Computed values

crystal & symmetry & case & functional & remark & result \\
\hline
SiO$_{2}$ (100) [I$\bar{4}$2d] grown on Ca$_{4}$Bi$_{2}$O (001) [I4/mmm], fit 2 & - & - & r²SCAN+rVV10 with HSE06 band edges & - & VBO (SiO$_{2}$ relative to Ca$_{4}$Bi$_{2}$O) -5.29 eV; CBO (SiO$_{2}$ relative to Ca$_{4}$Bi$_{2}$O) 1.62 eV \\
film of Rh (100) [Fm$\bar{3}$m] on Ba$_{3}$GeO (010) [Pnma] & - & - & r²SCAN+rVV10 with HSE06 band edges & this method failed a lab check: a barrier's change between two metals on one substrate & electron Schottky barrier 1.03 eV; hole Schottky barrier -0.454 eV \\
vertical MoS$_{2}$/PbBi$_{2}$Te$_{4}$ heterostructure of monolayers & - & - & r²SCAN+rVV10 & - & binding energy between the layers 15.4 meV Å⁻²; interlayer distance d 3.48 angstrom; interfacial dipole 0.107 eV \\
Sr$_{3}$BiN (110) [Pm$\bar{3}$m] grown on CsS (101) [Immm] & - & - & r²SCAN+rVV10 & - & work of separation 0.648 J/m2; shortest distance across the interface 3.03 angstrom; interfacial dipole 1.19 eV \\
PrN (100) [Fm$\bar{3}$m] grown on SnO$_{2}$ (100) [P4$_{2}$/mnm] & - & - & r²SCAN+rVV10 with HSE06 band edges & 4f levels left out & VBO (PrN relative to SnO$_{2}$) 3.51 eV; CBO (PrN relative to SnO$_{2}$) 1.07 eV \\
TaNbO4 & C2/m & partner: Ag(111), face: (1 1 0) & r2SCAN & - & r2SCAN work of adhesion to Ag(111) 0.64 J/m2; r2SCAN wetting ratio with Ag(111) 0.35; r²SCAN-calculated excess energy per unit area of the interface with Ag(111) 1.37 J/m2 \\
Hf$_{3}$Ge (100) [P4$_{2}$/n] grown on Au (100) [Fm$\bar{3}$m] & - & - & r²SCAN+rVV10 & - & work of separation 3.84 J/m2; shortest distance across the interface 2.58 angstrom; V$_{CPD}$ -1.51 eV \\
HfGeO$_{4}$ (001) [I4$_{1}$/a] grown on KCl (100) [Fm$\bar{3}$m] & - & - & r²SCAN+rVV10 & - & work of separation 0.289 J/m2; shortest distance across the interface 2.68 angstrom; interfacial dipole 0.901 eV \\
P-4m2 Si3Ge(210) [diamond structure (310)] on Fm-3m RbH(100) & - & - & r²SCAN+rVV10 & - & work of separation 0.803 J/m2; shortest distance across the interface 1.51 angstrom; interfacial dipole 2.39 eV \\
Ho (0001) [P6$_{3}$/mmc] grown on TaN (100) [Fm$\bar{3}$m], fit 2 & - & - & r²SCAN+rVV10 & - & work of separation 2.99 J/m2; shortest distance across the interface 2.25 angstrom; V$_{CPD}$ 0.248 eV \\
I41/amd SrCu2O2(100) on R-3 ZnSnF6(01-12) & - & - & r²SCAN+rVV10 with HSE06 band edges & - & VBO (SrCu$_{2}$O$_{2}$ relative to ZnSnF$_{6}$) 5.29 eV; CBO (SrCu$_{2}$O$_{2}$ relative to ZnSnF$_{6}$) 2.06 eV \\
NdN (100) [Fm$\bar{3}$m] grown on Si$_{3}$Ge (110) [P$\bar{4}$m2] [diamond structure (100)] & - & - & r²SCAN+rVV10 & - & work of separation 1.50 J/m2; shortest distance across the interface 1.75 angstrom; interfacial dipole -2.36 eV \\